Simulation summary

| Formula | Space group | Functional | net magnetization [Bohr magnetons per atom] |
|---|---|---|---|
| FeCaBa$_{2}$O$_{6}$ | Fm$\bar{3}$m, #225 | r2SCAN+U | 0.40 |
| FeKSe$_{2}$ | C2/c, #15 | r2SCAN+rVV10 | 0.00 |
| USr$_{2}$Na$_{3}$O$_{6}$ | C2/m, #12 | r2SCAN+U | 0.08 |
| CuIr$_{2}$Fe | C2/m, #12 | r2SCAN | 0.00 |